Calculated properties

| Crystal | Space group | Case | Method | Remark | Result |
|---|---|---|---|---|---|
| tetragonal Mg₄NiRh | I422, no. 97 | - | DFT (r2SCAN) | - | occupation n_3d per Ni atom 9.1; normalized first moment of the occupied Ni 3d projected density of states about EF -1.34 eV; occupation n_4d per Rh atom 9.0; normalized first moment of the occupied Rh 4d projected density of states about EF -2.21 eV |
| tetragonal CIrSr₂ | I4̄2d, no. 122 | - | DFT (r2SCAN) | - | occupation n_5d per Ir atom 8.0; normalized first moment of the occupied Ir 5d projected density of states about EF -2.69 eV; occupation n_2p per C atom 3.6; normalized first moment of the occupied C 2p projected density of states about EF -3.30 eV |
| tetragonal DyMn₂Si₂ | I4/mmm, no. 139 | - | DFT (r2SCAN) | - | plasma frequency 3.34 eV; root-mean-square Fermi velocity 4.26 ×10⁵ m/s; ρ·λ 19.1 ×10⁻¹⁶ Ω m²; lowest plasma frequency ωp 3.21 eV; largest principal plasma frequency 3.59 eV; resistivity × MFP along the best axis 17.9 ×10⁻¹⁶ Ω m² |
| Sr2Ga2Al3 | C2/m | - | DFT (r2SCAN) | - | ⟨ε2^inter⟩ (800–2500 nm) 21 |
| cubic Cl₆Cs₂Ta | Fm3̄m, no. 225 | - | r²SCAN+rVV10 | - | abs(CQ) for Ta 2096 MHz; highest nuclear quadrupole resonance frequency of tantalum 449 MHz; main component Vzz of the EFG tensor at Cl 7.62 ×10²¹ V/m²; electric field gradient asymmetry η at the chlorine nucleus 0.39; abs(CQ) for Cl 15.0 MHz; highest nuclear quadrupole resonance frequency of chlorine 7.71 MHz |
| hexagonal Ca₃Ge₂In₃Ir | P6̄2m, no. 189 | - | DFT (r2SCAN) | - | absorption cross section per unit volume of a small sphere in water from 400 to 700 nm 15 μm²/μm³; absorption cross section per unit volume of a small sphere in water from 700 to 1350 nm 4.9 μm²/μm³ |
| WCoRu2 | P4/mmm | - | DFT (r2SCAN) | - | width of the hyperbolic frequency range 0.00 eV; ⟨ε2^inter⟩ (800–2500 nm) 61 |
| hexagonal Al₁₄Co₃Y₂ | P6₃/mmc, no. 194 | - | DFT (r2SCAN) | - | absorptive part of the interband relative permittivity at 3 eV 20; absorptive part of the interband relative permittivity at 5 eV 9.4 |
| DyCoSi2 | Cmcm | - | DFT (r2SCAN) | - | ħω_p (intraband, unscreened) 4.73 eV; lowest of the three principal unscreened plasma energies 2.77 eV; lowest-energy plasmon 17.48 eV; total solar absorptance of an opaque surface 47 %; daylight transmittance of a 10 nm film 37 %; width of the hyperbolic frequency range 0.00 eV |
| rhombohedral Na₄Sb₂Sr | R3̄m, no. 166 | 121Sb Mössbauer effect | r²SCAN+rVV10 | - | isomer shift at Sb nuclei (InSb standard) 1.35 mm/s; Mössbauer quadrupole coupling of antimony -0.90 mm/s; main component Vzz of the EFG tensor at Sb 2.05 ×10²¹ V/m²; electric field gradient asymmetry η at the antimony nucleus 0.00 |
| orthorhombic AsPdZr | Pmmn, no. 59 | - | DFT (r2SCAN) | - | single-crystal elastic constant C11 221 GPa; single-crystal elastic constant C12 123 GPa; single-crystal elastic constant C13 132 GPa; single-crystal elastic constant C22 230 GPa; single-crystal elastic constant C23 108 GPa; single-crystal elastic constant C33 223 GPa |
| cubic CHf₂ | Fd3̄m, no. 227 | - | DFT (r2SCAN) | - | B0 153 GPa |
| tetragonal Ga₂Pt₂Y | P4/nmm, no. 129 | - | DFT (r2SCAN) | - | ⟨V_Bader⟩(Y) 15.5 Å3; ⟨V_Bader⟩(Pt) 24.0 Å3; ⟨V_Bader⟩(Ga) 13.8 Å3 |
| tetragonal CoScZr₂ | P4mm, no. 99 | - | DFT (r2SCAN) | - | ΔHf -0.13 eV atom⁻¹ |
| triclinic UCl₃·7H₂O | P1̄, no. 2 | - | r²SCAN+rVV10 | - | ΔHf -1.30 eV atom⁻¹ |
| cubic Li₂TlY | Fm3̄m, no. 225 | - | DFT (r2SCAN) | - | ħω_p (intraband, unscreened) 1.90 eV; lowest-energy plasmon 8.75 eV; total solar absorptance of an opaque surface 52 %; daylight transmittance of a 10 nm film 26 %; ⟨ε2^inter⟩ (800–2500 nm) 19 |
| tetragonal OSTh | P4/nmm, no. 129 | - | r²SCAN shifted to the HSE06 gap | - | n∞ 2.53; electronic part of the relative permittivity (εel) 6.38; real part of the complex refractive index at 589 nm 2.64; optical anisotropy Δn in the long-wavelength limit 0.075; optical birefringence at 589 nm 0.103; direct optical absorption onset E_onset at 1 μm⁻¹ 3.39 eV |
| hexagonal CaO₃Rh | P6₃22, no. 182 | - | DFT (r2SCAN) | - | mean Rh spin magnetic moment including the spin polarization it induces 0.98 μ_B |
| triclinic C₁₂H₁₈ | P1̄, no. 2 | - | r²SCAN+rVV10 | - | single-crystal elastic constant C45 -5.7 GPa; single-crystal elastic constant C46 -0.5 GPa; single-crystal elastic constant C56 -0.9 GPa |
| Fr2NaMoCl6 | Fm-3m | - | r²SCAN+U+rVV10 | - | E(VB) − E(VB−1) in the spin channel of the valence-band maximum 0.08 eV |
| orthorhombic LaO₃Rh | Cmcm, no. 63 | - | DFT (r2SCAN) | - | occupation n_2p per O atom 4.8; centroid of the occupied O 2p PDOS (E_VBM = 0) -4.12 eV |
| cubic C₃Dy₂O₉ | I2₁3, no. 199 | - | DFT (r2SCAN) | 4f levels left out | hull distance 0.0 meV/atom; D_calc 4.46 g/cm³ |
| triclinic FeMgO₇P₂ | P1̄, no. 2 | - | r²SCAN+U | - | single-crystal elastic constant C44 43.9 GPa; single-crystal elastic constant C55 42.3 GPa; single-crystal elastic constant C66 48.2 GPa; single-crystal elastic constant C14 -0.1 GPa; single-crystal elastic constant C15 33.8 GPa; single-crystal elastic constant C16 1.1 GPa |
| monoclinic C₆Nb₅Ta | C2/m, no. 12 | - | DFT (r2SCAN) | - | single-crystal elastic constant C11 593 GPa; single-crystal elastic constant C12 162 GPa; single-crystal elastic constant C13 194 GPa; single-crystal elastic constant C22 594 GPa; single-crystal elastic constant C23 193 GPa; single-crystal elastic constant C33 561 GPa |